## ZnGa5 (Cmmm)
r²SCAN results
energy of formation: 0.13 eV/atom

## WTiCrC3 (P-6m2), P-6m2-ordered, unlike-pair fraction 14%
PBEsol results
energy of formation: -0.15 eV/atom